Calculated properties

WC gives KNaCdSnS4 in C2, monoclinic (remark: doubtful: it includes the strain energy of another functional's geometry) a total energy with respect to the I-4 configuration with 100% unlike-atom pairs of 62.69 meV atom⁻¹.